{"compound": "K2NiF4-type Ba2ZrO4", "system": "+1% uniaxial deformation along [001]", "method": "WC", "photon energy at which the absorption coefficient reaches 10 μm⁻¹ [eV]": 4.161, "power reflection coefficient at 589 nm [%]": 14.87, "real part of the complex refractive index at 589 nm": 2.256, "absorption index k at 589 nm": 0.000, "real part of the complex refractive index at 193 nm": 2.137, "absorption index k at 193 nm": 1.081}
{"compound": "Tl4CdHgSi2Te8", "space_group": "P-42m", "method": "DFT (PBEsol)", "photon energy at which the absorption coefficient reaches 10 μm⁻¹ [eV]": 1.379, "power reflection coefficient at 589 nm [%]": 43.85, "real part of the complex refractive index at 589 nm": 4.493, "real part of the complex refractive index at 193 nm": 1.042, "absorption index k at 193 nm": 2.229}
{"compound": "cubic KNbO3", "experiment": "KNbO3 (Amm2): refractive index 2.3", "method": "DD-PBE0", "photon energy at which the absorption coefficient reaches 10 μm⁻¹ [eV]": 3.577, "power reflection coefficient at 589 nm [%]": 16.81, "real part of the complex refractive index at 589 nm": 2.390, "absorption index k at 589 nm": 0.000, "real part of the complex refractive index at 193 nm": 1.763, "absorption index k at 193 nm": 2.048}
{"compound": "tetragonal SrSnO3", "space_group": "#140", "system": "under 1.5 GPa pressure", "method": "HSE06 hybrid DFT", "photon energy at which the absorption coefficient reaches 10 μm⁻¹ [eV]": 5.346, "power reflection coefficient at 589 nm [%]": 9.403, "real part of the complex refractive index at 589 nm": 1.885, "absorption index k at 589 nm": 0.000, "real part of the complex refractive index at 193 nm": 2.089, "absorption index k at 193 nm": 0.232}
{"compound": "rhombohedral double perovskite Ba2BiTaO6", "system": "under 4 GPa pressure", "method": "DD-RSH-CAM", "photon energy at which the absorption coefficient reaches 10 μm⁻¹ [eV]": 4.661, "power reflection coefficient at 589 nm [%]": 13.90, "real part of the complex refractive index at 589 nm": 2.189, "absorption index k at 589 nm": 0.000, "real part of the complex refractive index at 193 nm": 3.046, "absorption index k at 193 nm": 0.906}
{"compound": "rhombohedral S", "space_group": "#148", "experiment": "S (α, orthorhombic, Fddd): refractive index 2.0377 (at 589 nm, orthorhombic)", "method": "optPBE-vdW", "photon energy at which the absorption coefficient reaches 10 μm⁻¹ [eV]": 2.801, "power reflection coefficient at 589 nm [%]": 23.14, "real part of the complex refractive index at 589 nm": 2.854, "absorption index k at 589 nm": 0.015, "real part of the complex refractive index at 193 nm": 1.793, "absorption index k at 193 nm": 0.460}
{"compound": "Al1 La1 Se2", "space_group": "#8", "method": "HSE06 hybrid DFT", "photon energy at which the absorption coefficient reaches 10 μm⁻¹ [eV]": 1.758, "power reflection coefficient at 589 nm [%]": 35.48, "real part of the complex refractive index at 589 nm": 3.770, "absorption index k at 589 nm": 0.787, "real part of the complex refractive index at 193 nm": 2.420, "absorption index k at 193 nm": 2.258}
{"compound": "B1 Cr1 O4", "space_group": "#82", "method": "r2SCAN meta-GGA", "photon energy at which the absorption coefficient reaches 10 μm⁻¹ [eV]": 2.366, "power reflection coefficient at 589 nm [%]": 20.52, "real part of the complex refractive index at 589 nm": 2.655, "absorption index k at 589 nm": 0.062, "real part of the complex refractive index at 193 nm": 1.067, "absorption index k at 193 nm": 1.117}
{"compound": "Ca1 Ge1 S2", "space_group": "#227", "method": "HSE06 hybrid DFT", "photon energy at which the absorption coefficient reaches 10 μm⁻¹ [eV]": 3.200, "power reflection coefficient at 589 nm [%]": 26.64, "real part of the complex refractive index at 589 nm": 3.133, "absorption index k at 589 nm": 0.000, "real part of the complex refractive index at 193 nm": 1.806, "absorption index k at 193 nm": 2.935}
{"compound": "As1 Bi1 Ca2 O1 Sr2", "space_group": "#107", "system": "biaxially strained by -1.5% in the (110) plane", "method": "DFT (PBEsol)", "photon energy at which the absorption coefficient reaches 10 μm⁻¹ [eV]": 1.927, "power reflection coefficient at 589 nm [%]": 36.59, "real part of the complex refractive index at 589 nm": 3.862, "real part of the complex refractive index at 193 nm": 1.217, "absorption index k at 193 nm": 1.774}
{"compound": "As1 Li3 O4", "space_group": "#218", "system": "biaxially strained by +1.5% in the (001) plane", "method": "r2SCAN meta-GGA", "photon energy at which the absorption coefficient reaches 10 μm⁻¹ [eV]": 5.611, "power reflection coefficient at 589 nm [%]": 7.147, "real part of the complex refractive index at 589 nm": 1.730, "absorption index k at 589 nm": 0.000, "real part of the complex refractive index at 193 nm": 2.097, "absorption index k at 193 nm": 0.324}
{"compound": "RbKNaP", "space_group": "P63mc", "method": "HSEsol", "photon energy at which the absorption coefficient reaches 10 μm⁻¹ [eV]": 2.059, "power reflection coefficient at 589 nm [%]": 28.90, "real part of the complex refractive index at 589 nm": 3.218, "absorption index k at 589 nm": 0.560, "real part of the complex refractive index at 193 nm": 0.729, "absorption index k at 193 nm": 1.000}
{"compound": "In2 O7 Si2", "space_group": "#12", "system": "under 10 GPa pressure", "method": "r2SCAN meta-GGA", "photon energy at which the absorption coefficient reaches 10 μm⁻¹ [eV]": 5.755, "power reflection coefficient at 589 nm [%]": 7.639, "real part of the complex refractive index at 589 nm": 1.764, "absorption index k at 589 nm": 0.000, "real part of the complex refractive index at 193 nm": 2.057, "absorption index k at 193 nm": 0.296}
{"compound": "Cd3ZnS4", "space_group": "R-3m", "system": "at 12 GPa", "method": "GW (G0W0@r2SCAN)", "photon energy at which the absorption coefficient reaches 10 μm⁻¹ [eV]": 3.862, "power reflection coefficient at 589 nm [%]": 23.57, "real part of the complex refractive index at 589 nm": 2.887, "absorption index k at 589 nm": 0.008, "real part of the complex refractive index at 193 nm": 2.010, "absorption index k at 193 nm": 2.641}
{"compound": "Br3 Cl3 Ti2", "space_group": "#38", "method": "BEEF-vdW", "photon energy at which the absorption coefficient reaches 10 μm⁻¹ [eV]": 0.972, "power reflection coefficient at 589 nm [%]": 13.01, "real part of the complex refractive index at 589 nm": 2.092, "absorption index k at 589 nm": 0.244, "real part of the complex refractive index at 193 nm": 1.512, "absorption index k at 193 nm": 0.971}
{"compound": "Ba2 Co1 O2 S2 Zn1", "space_group": "#156", "method": "r2SCAN meta-GGA", "photon energy at which the absorption coefficient reaches 10 μm⁻¹ [eV]": 3.220, "power reflection coefficient at 589 nm [%]": 16.03, "real part of the complex refractive index at 589 nm": 2.320, "absorption index k at 589 nm": 0.167, "real part of the complex refractive index at 193 nm": 2.239, "absorption index k at 193 nm": 1.003}
{"compound": "ilmenite-type ZnSnO3", "system": "[11-20]–[0001] shear strain: +1.5%", "method": "HSE06 hybrid DFT", "photon energy at which the absorption coefficient reaches 10 μm⁻¹ [eV]": 4.549, "power reflection coefficient at 589 nm [%]": 10.60, "real part of the complex refractive index at 589 nm": 1.965, "absorption index k at 589 nm": 0.000, "real part of the complex refractive index at 193 nm": 2.164, "absorption index k at 193 nm": 0.415}
{"compound": "α-SeO2", "system": "[110]–[001] shear strain: +4.5%", "experiment": "unstrained SeO2 (P42/mbc): refractive index 1.76 (at 589 nm)", "method": "HSE06+D3(BJ)", "photon energy at which the absorption coefficient reaches 10 μm⁻¹ [eV]": 5.452, "power reflection coefficient at 589 nm [%]": 11.35, "real part of the complex refractive index at 589 nm": 2.016, "absorption index k at 589 nm": 0.000, "real part of the complex refractive index at 193 nm": 2.746, "absorption index k at 193 nm": 1.201}
{"compound": "GeHfO3", "space_group": "P4mm", "method": "r2SCAN meta-GGA", "photon energy at which the absorption coefficient reaches 10 μm⁻¹ [eV]": 3.685, "power reflection coefficient at 589 nm [%]": 18.11, "real part of the complex refractive index at 589 nm": 2.482, "absorption index k at 589 nm": 0.000, "absorption index k at 193 nm": 1.788}
{"compound": "Cd1 Pb3 Se4", "space_group": "#38", "system": "under 1 GPa pressure", "method": "evGW0@PBEsol", "photon energy at which the absorption coefficient reaches 10 μm⁻¹ [eV]": 1.791, "power reflection coefficient at 589 nm [%]": 47.95, "real part of the complex refractive index at 589 nm": 5.087, "real part of the complex refractive index at 193 nm": 1.068, "absorption index k at 193 nm": 1.892}
{"compound": "C2N2Te", "space_group": "Cmce", "method": "HSE06+D3", "photon energy at which the absorption coefficient reaches 10 μm⁻¹ [eV]": 5.096, "power reflection coefficient at 589 nm [%]": 7.818, "real part of the complex refractive index at 589 nm": 1.776, "absorption index k at 589 nm": 0.000, "real part of the complex refractive index at 193 nm": 1.984, "absorption index k at 193 nm": 0.561}
{"compound": "Si", "space_group": "#96", "experiment": "Si (Fd-3m): refractive index 3.4 (infrared)", "method": "DFT (PBEsol)", "photon energy at which the absorption coefficient reaches 10 μm⁻¹ [eV]": 1.665, "power reflection coefficient at 589 nm [%]": 61.38, "real part of the complex refractive index at 589 nm": 7.100, "absorption index k at 589 nm": 2.816, "real part of the complex refractive index at 193 nm": 0.649, "absorption index k at 193 nm": 2.694}
{"compound": "Mg2 O4 Sn1", "space_group": "#12", "method": "CAM-B3LYP", "photon energy at which the absorption coefficient reaches 10 μm⁻¹ [eV]": 7.888, "power reflection coefficient at 589 nm [%]": 5.703, "real part of the complex refractive index at 589 nm": 1.627, "absorption index k at 589 nm": 0.000, "real part of the complex refractive index at 193 nm": 1.765, "absorption index k at 193 nm": 0.000}
{"compound": "Al4 As3 Ga2 Sb3", "space_group": "#156", "method": "HSE06 hybrid DFT", "photon energy at which the absorption coefficient reaches 10 μm⁻¹ [eV]": 2.490, "power reflection coefficient at 589 nm [%]": 32.36, "real part of the complex refractive index at 589 nm": 3.622, "absorption index k at 589 nm": 0.241, "real part of the complex refractive index at 193 nm": 1.308, "absorption index k at 193 nm": 2.717}
{"compound": "O3 Pb1 Zr1", "space_group": "#167", "system": "[1-100]–[0001] shear strain: +1.5%", "experiment": "unstrained O3 Pb1 Zr1 (Pbam): refractive index 2.2 (at 589 nm, greatest principal value)", "method": "r2SCAN meta-GGA", "photon energy at which the absorption coefficient reaches 10 μm⁻¹ [eV]": 3.747, "power reflection coefficient at 589 nm [%]": 19.24, "real part of the complex refractive index at 589 nm": 2.563, "absorption index k at 589 nm": 0.000, "real part of the complex refractive index at 193 nm": 2.533, "absorption index k at 193 nm": 1.849}
{"compound": "Bi2 O6 Sr1", "space_group": "#162", "system": "uniaxially strained by +3% along [11-20], zero transverse strain", "method": "evGW0@PBEsol", "photon energy at which the absorption coefficient reaches 10 μm⁻¹ [eV]": 3.380, "power reflection coefficient at 589 nm [%]": 12.62, "real part of the complex refractive index at 589 nm": 2.102, "absorption index k at 589 nm": 0.000, "real part of the complex refractive index at 193 nm": 1.959, "absorption index k at 193 nm": 0.620}
{"compound": "BaSc4O7", "space_group": "Pmn21", "system": "on the lattice of BaGa4O7", "method": "PBE0", "photon energy at which the absorption coefficient reaches 10 μm⁻¹ [eV]": 7.100, "power reflection coefficient at 589 nm [%]": 9.236, "real part of the complex refractive index at 589 nm": 1.873, "absorption index k at 589 nm": 0.000, "real part of the complex refractive index at 193 nm": 2.278, "absorption index k at 193 nm": 0.000}
{"compound": "Ag1 H4 N1 O4 W1", "space_group": "#82", "method": "rev-vdW-DF2", "photon energy at which the absorption coefficient reaches 10 μm⁻¹ [eV]": 4.303, "power reflection coefficient at 589 nm [%]": 9.953, "real part of the complex refractive index at 589 nm": 1.922, "absorption index k at 589 nm": 0.000, "real part of the complex refractive index at 193 nm": 1.926, "absorption index k at 193 nm": 0.975}
{"compound": "Au4 S6 Se1 Te1", "space_group": "#1", "system": "in the Ag4TeSeS6 lattice", "method": "DFT (PBEsol)", "photon energy at which the absorption coefficient reaches 10 μm⁻¹ [eV]": 1.048, "power reflection coefficient at 589 nm [%]": 43.48, "real part of the complex refractive index at 589 nm": 3.882, "absorption index k at 589 nm": 1.909, "real part of the complex refractive index at 193 nm": 1.627, "absorption index k at 193 nm": 1.803}
{"compound": "Al1 B4 N5", "space_group": "#44", "method": "HSE12s", "photon energy at which the absorption coefficient reaches 10 μm⁻¹ [eV]": 8.621, "power reflection coefficient at 589 nm [%]": 11.87, "real part of the complex refractive index at 589 nm": 2.051, "absorption index k at 589 nm": 0.000, "real part of the complex refractive index at 193 nm": 2.297, "absorption index k at 193 nm": 0.010}
{"compound": "Al4 C1 O4", "space_group": "#36", "system": "[010]–[100] shear strain: +6.75%", "experiment": "unstrained Al4 C1 O4 (orthorhombic): refractive index 1.985 (at 589 nm, least principal value)", "method": "HSE06 hybrid DFT", "photon energy at which the absorption coefficient reaches 10 μm⁻¹ [eV]": 6.296, "power reflection coefficient at 589 nm [%]": 7.275, "real part of the complex refractive index at 589 nm": 1.739, "absorption index k at 589 nm": 0.000, "real part of the complex refractive index at 193 nm": 2.114, "absorption index k at 193 nm": 0.172}
{"compound": "Al3 As2 Ga1 N1 P1", "space_group": "#8", "method": "LAK", "photon energy at which the absorption coefficient reaches 10 μm⁻¹ [eV]": 2.995, "power reflection coefficient at 589 nm [%]": 25.60, "real part of the complex refractive index at 589 nm": 3.047, "absorption index k at 589 nm": 0.072, "real part of the complex refractive index at 193 nm": 2.069, "absorption index k at 193 nm": 2.477}